DFT results

[transition-state theory on HSE06-D3(BJ)//r2SCAN+rVV10] Si(100)-(2×1), with one H on each dimer atom, reaction Si-H* + SbCl3 → Si-SbCl2* + HCl (ligand exchange on a hydrogen-ended surface), 1.18 nm² cell (remark: not checked against measurements; a lower path may exist): log10 of the rate of crossing the barrier in s⁻¹ (from the gas at 1 Torr, per free site, 100 °C) = -15.3, log10 of the rate of crossing the barrier in s⁻¹ (from the gas at 1 Torr, per free site, 200 °C) = -11.7, log10 of the rate of crossing the barrier in s⁻¹ (from the gas at 1 Torr, per free site, 300 °C) = -9.3, log10 of the rate of crossing the barrier in s⁻¹ (from the gas at 1 Torr, per free site, 400 °C) = -7.6, log10 of the rate constant of crossing the barrier in s⁻¹ (from the adsorbed state, 100 °C) = -11.8, log10 of the rate constant of crossing the barrier in s⁻¹ (from the adsorbed state, 200 °C) = -6.6
[transition-state theory on HSE06-D3(BJ)//r2SCAN+rVV10] hydroxylated α-cristobalite SiO₂(101) with 4.9 single silanols per nm², reaction O-WCl4* + Si2H6 → O-WHCl3* + SiH2(SiH3)Cl (ligand swap with a co-reactant; following O-H* + WCl5 → O-WCl4* + HCl; the grafted W is bonded to one O and one OH of the surface), 1.63 nm² surface cell (remark: not checked against measurements; the reference surface relaxed to a lower form): log10 of the rate of crossing the barrier in s⁻¹ (from the gas at 1 Torr, per free site, 100 °C) = -3.1, log10 of the rate of crossing the barrier in s⁻¹ (from the gas at 1 Torr, per free site, 200 °C) = -1.9, log10 of the rate of crossing the barrier in s⁻¹ (from the gas at 1 Torr, per free site, 300 °C) = -1.1, log10 of the rate of crossing the barrier in s⁻¹ (from the gas at 1 Torr, per free site, 400 °C) = -0.5, log10 of the rate constant of crossing the barrier in s⁻¹ (from the adsorbed state, 100 °C) = 1.8, log10 of the rate constant of crossing the barrier in s⁻¹ (from the adsorbed state, 200 °C) = 4.1
[transition-state theory on r2SCAN+rVV10] Ge(111):H with one H bonded to each outermost Ge, reaction Ge-H* + ZnEt2 → Ge-ZnEt* + C2H6 (ligand exchange on a hydrogen-ended surface), 1.25 nm² surface cell (remark: not checked against measurements): log10 of the rate of crossing the barrier in s⁻¹ (from the gas at 1 Torr, per free site, 100 °C) = -7.7, log10 of the rate of crossing the barrier in s⁻¹ (from the gas at 1 Torr, per free site, 200 °C) = -5.8, log10 of the rate of crossing the barrier in s⁻¹ (from the gas at 1 Torr, per free site, 300 °C) = -4.6, log10 of the rate of crossing the barrier in s⁻¹ (from the gas at 1 Torr, per free site, 400 °C) = -3.7, log10 of the rate constant of crossing the barrier in s⁻¹ (from the adsorbed state, 100 °C) = -0.9, log10 of the rate constant of crossing the barrier in s⁻¹ (from the adsorbed state, 200 °C) = 2.0
[transition-state theory on HSE06-D3(BJ)//r2SCAN+rVV10 with a ωB97M-V cluster correction] H-covered Si(001)-2×1, reaction GeH3SiH3(g) + H* → GeH3* + SiH4(g) (exchange with a surface group; the molecule's Ge atom gives one of its own H atoms to the leaving group, and takes the surface's) at a surface Ge atom next to Si, 2.36 nm² cell (remark: not checked against measurements): log10 of the rate of crossing the barrier in s⁻¹ (from the gas at 1 Torr, per free site, 400 °C) = -5.8, log10 of the rate of crossing the barrier in s⁻¹ (from the gas at 1 Torr, per free site, 600 °C) = -3.7, log10 of the rate of crossing the barrier in s⁻¹ (from the gas at 1 Torr, per free site, 800 °C) = -2.3, log10 of the rate of crossing the barrier in s⁻¹ (from the gas at 1 Torr, per free site, 1000 °C) = -1.4, log10 of the rate constant of crossing the barrier in s⁻¹ (from the adsorbed state, 400 °C) = 1.9, log10 of the rate constant of crossing the barrier in s⁻¹ (from the adsorbed state, 600 °C) = 4.6